Computed values

Ag3SeF2 (Immm) by r2SCAN meta-GGA => mean atomic volume 16.8 Å³ per atom
YMnAl5 (P4/mmm) by r2SCAN meta-GGA => Vzz(Y) -3.11 ×10²¹ V/m², EFG asymmetry parameter η at the Y site 0.00, Vzz(Mn) 0.85 ×10²¹ V/m², EFG asymmetry parameter η at the Mn site 0.00, magnitude of the Mn quadrupole coupling constant 6.75 MHz, highest ν_NQR(Mn) 2.03 MHz
Hf3Ru (Immm) by r2SCAN meta-GGA => interband ε2 at 3 eV 17, interband ε2 at 5 eV 12
K2TeClF5 (P21/c) by r2SCAN shifted to the HSE06 gap => lowest photon energy with direct absorption coefficient α_dir ≥ 1 μm⁻¹ 6.09 eV, calculated offset of the absorption onset above the band gap 0.00 eV, lowest photon energy with direct absorption coefficient α_dir ≥ 10 μm⁻¹ 6.30 eV, direct optical absorption coefficient α at λ = 589 nm 0.00 per μm, ideal solar conversion efficiency of a 0.5 micron thick PV cell without phonon-assisted absorption 0.0 %